Calculated properties

compound & system & functional & remark & result \\
\hline
amorphous InGaZnO4 (cooled at 3 K/ps) & O atom (neighbours Zn at 1.84 Å (which has 4 O), Ga at 1.88 Å (5 O), In at 2.14 Å (6 O); 2.32 Å from the defect) at an O vacancy (charge 0; the missing O was bonded to 1 In, 1 Ga and 2 Zn; nearest metals Ga at 1.6 Å, Zn at 1.9 Å, Zn at 2.5 Å, In at 2.5 Å and Ga at 3.5 Å) & LAK on r2SCAN geometries & such values missed their lab check; a learned potential made the glass & C_Q (e²qQ/h) of ¹⁷O -2.72 MHz; quadrupolar asymmetry 0.62 \\
amorphous multicomponent oxide with In, Ga and Zn cations in a mole ratio of 2:1:1 & O atom (bonded to 2 In and 1 Ga at 1.84 to 2.18 Å), defect-free quenched configuration #6 & HSE06 on r2SCAN geometries & such values missed their lab check; a learned potential made the glass & C_Q (e²qQ/h) of ¹⁷O 5.69 MHz \\